Task: estimate the DFT-PBEsol result for rhombohedral Sc2InAlN4 [R-3m, No. 166] (+2.4% biaxial strain in the (0001) plane).
Answer: average volume per atom 11.2 Å³ per atom

Task: estimate the optB88-vdW result for tetragonal La2IrIn8 [P4/mmm, No. 123] (+2.4% biaxial strain in the (001) plane).
Answer: N(E) within ~0.4 eV of EF 0.475 states/eV per atom, elastic strain energy 10.20 meV per atom and half-trace of the in-plane stress tensor (compression negative) 2.454 GPa